{"formula": "monoclinic NSTa", "sg": "No. 12", "xc": "GGA-PBEsol", "mean electron mass [m_e]": 1.03}
{"formula": "tetragonal Fe2Sb", "sg": "No. 129", "case": "in the Fe2As lattice", "xc": "GGA-PBEsol", "net moment [μB/atom]": 1.05}
{"formula": "rhombohedral ordered Ga1.5Al0.5O3", "sg": "No. 146", "case": "+2.4% strain along the [1-100] axis, no transverse cell relaxation", "xc": "GFN1-xTB (tight binding)", "energy relative to the unstrained cell [meV/atom]": 3.910, "uniaxial stress, positive in tension [GPa]": 4.794}
{"formula": "wurtzite GaP", "sg": "No. 186", "case": "biaxially strained by +1% in the (10-10) plane", "xc": "GGA-PBEsol", "lowest optical phonon at the zone centre (negative if imaginary) [cm⁻¹]": 75.23}
{"formula": "B2 RuAl", "sg": "Pm-3m", "case": "+1.2% biaxial strain in the (001) plane", "xc": "r²SCAN", "remark": "without LO-TO splitting", "top optical phonon [cm-1]": 318}
{"formula": "trigonal CdMgO6Zn4", "sg": "No. 156", "case": "biaxially strained by -0.8% in the (0001) plane", "xc": "GGA-PBE", "volume [Å³/atom]": 12.9}
{"formula": "orthorhombic Ba3O7Pb2", "sg": "No. 69", "case": "in the Ba3Ti2O7 lattice", "xc": "GGA-PBEsol", "hole mass (harmonic mean over directions) [m_e]": 0.543}
{"formula": "trigonal Be2HgS6Zn3", "sg": "No. 156", "xc": "MACE-MPA-0+D3(BJ) (machine-learned potential)", "bulk modulus [GPa]": 80}
{"formula": "Fe2PdMn", "sg": "P3m1", "xc": "r²SCAN", "remark": "not the ground state", "net moment [μB/atom]": 2.33}
{"formula": "trigonal CN2Ti2V", "sg": "No. 156", "xc": "PET-OMAD-S (machine-learned potential)", "elastic constant C44 [GPa]": 191.9, "Poisson's ratio (Hill average)": 0.249, "longitudinal speed of sound in a polycrystal [km/s]": 9.397, "transverse speed of sound in a polycrystal [km/s]": 5.433, "elastic Debye temperature [K]": 858.5}
{"formula": "BiS3Sb3Te3", "case": "ultrathin sheet, biaxial in-plane strain ε = +3%", "xc": "HSE", "remark": "doubtful", "electron affinity [eV]": 4.50}
{"formula": "monoclinic P4Zn", "sg": "No. 14", "case": "in the CdP4 lattice", "xc": "SevenNet-l3i5 (machine-learned potential)", "shear modulus (Hill average) [GPa]": 12.18, "Young's modulus (Hill average) [GPa]": 31.34, "Poisson's ratio (Hill average)": 0.287, "longitudinal speed of sound in a polycrystal [km/s]": 3.690, "transverse speed of sound in a polycrystal [km/s]": 2.018, "elastic Debye temperature [K]": 242.7}
{"formula": "wurtzite MgO", "case": "in the ZnO lattice", "xc": "MACE-MPA-0 (machine-learned potential)", "bulk modulus [GPa]": 108, "measured": "unstrained MgO (periclase, Fm-3m): bulk modulus = 162.8 GPa (298 K, adiabatic, Voigt-Reuss-Hill average)"}
{"formula": "orthorhombic AsBInP", "sg": "No. 25", "xc": "GGA-PBE", "remark": "doubtful: it includes the strain energy of another functional's geometry", "energy of formation [eV/atom]": 0.14}
{"formula": "orthorhombic O4SnZn2", "sg": "No. 55", "xc": "r²SCAN", "longest distance from O to its first shell of neighbours [Å]": 2.133}
{"formula": "tetragonal ordered Hf0.5Ti0.5O2", "sg": "No. 119", "case": "biaxially strained by +2% in the (001) plane", "xc": "LDA+U", "energy relative to the unstrained cell [meV/atom]": 9.783, "mean in-plane stress, positive in tension [GPa]": 6.302}